Calculated properties

1. BaCaHg₄(0001) in P6/mmm: r²SCAN work function 1.89 eV
2. ScInO(10-17) in R-3m: r²SCAN work function 3.29 eV
3. YB2C2 in I4/mcm, (001) surface: r²SCAN work function 3.29 eV
4. Ta4PtP in P4/mcc, (001) surface: r²SCAN work function 4.38 eV
5. MoTc2Si in P4/mmm, (211) surface: PBEsol work function 4.46 eV
6. NaIrO₂(0001) in R-3m: r²SCAN work function 1.90 eV
7. Ta₃Tc(110) in P4/nmm: r²SCAN work function 4.66 eV
8. Mn2Fe2PS3 in Amm2, (013) surface: r²SCAN work function 5.11 eV
9. MnFe₆Co₂(10-1) in C2/m: r²SCAN work function 3.82 eV
10. La₃CuN₃(210) in P4/mmm: r²SCAN work function 2.18 eV
11. BaPd2Ge2 in I4/mmm, (001) surface: PBEsol work function 1.61 eV
12. Y3AlC3 in Pnma, (100) surface: r²SCAN work function 2.89 eV
13. HfNb₂Cu(110) in P4/nmm: r²SCAN work function 4.47 eV
14. ScTi₂B₄C(0001) in R-3m: r²SCAN work function 3.28 eV
15. LaNiN(001) in P4₂/mmc, no spin: r²SCAN work function 2.09 eV
16. ThCr2Si2-type ScCo₂Si₂(105), no spin: PBEsol work function 4.23 eV
17. Sc₅SiTe₅(101) in C2/m: r2SCAN+rVV10 work function 4.06 eV
18. Hf₂O(11-22) in P-31m: PBEsol work function 3.47 eV
19. Th₂SBr₂(0001) in R-3m: r2SCAN+rVV10 work function 3.42 eV
20. Nb₂BSe(0001) in P6₃/mmc: r²SCAN work function 4.99 eV
21. Cu₂In₃Sn(110) in Fmm2: PBEsol work function 4.08 eV
22. NiAlSi in Cmce, (311) surface, no spin: r²SCAN work function 4.59 eV
23. MgAlB₄(001) in Immm: r²SCAN work function 4.21 eV
24. NiCu4Al5 in C2/m, (11-1) surface, no spin: r²SCAN work function 4.35 eV
25. ScPtAl in Pnma, (101) surface: r²SCAN work function 3.65 eV
26. Ni₃Si₂(11-1) in P2₁/m, no spin: r²SCAN work function 4.73 eV
27. ThMnB₄(010) in Pbam: r²SCAN work function 3.79 eV
28. Ti2GaN in P63/mmc, (10-12) surface: r²SCAN work function 3.56 eV
29. YReCo(101) in Imma: r²SCAN work function 2.53 eV
30. Li3Pt2In3 in P-4m2, (111) surface: r²SCAN work function 3.43 eV
31. MgGaAl₂(113) in P4/mmm: r2SCAN+rVV10 work function 4.01 eV
32. DyAlB4 in P6/mmm, (10-11) surface: r²SCAN work function 3.46 eV